Calculated properties

* zinc-blende InP (space group F-43m), O on P's site next to interstitial H, charge +1, spin 1/2, about C3v symmetry: PBEsol on HSE06 geometries (remark: this charge is never the stable one) summed spin population Σρ(H) 0.22 electrons, summed spin population Σρ(In) 0.37 electrons, summed spin population Σρ(O) 0.06 electrons, summed spin population Σρ(P) 0.35 electrons
* clean monoclinic ZrO2(001), ordered monolayer of the alcohol C10H5F17O (R-OH → RO* + H*, R = 1H,1H,2H,2H-perfluorodecyl, H* on a surface anion), 2.48 molecules/nm², 2 per cell: rev-vdW-DF2 (remark: this kind of calculation missed its lab check) monolayer thickness (top atom of the uncoated surface to top atom of the molecules, excluding H) 10.0 Å